First-principles data

Ni adatom at a close-packed Ag(100) step by r²SCAN+rVV10 (remark: the adatom is metastable, as it's lower once it enters or rearranges the surface; functionals disagree on its spin) → distance to the nearest Ag atom (at the step's foot) 2.54 Å, Bader charge (at the step's foot) 0.11 e, magnitude of its Hirshfeld spin moment (at the step's foot) 1.01 μB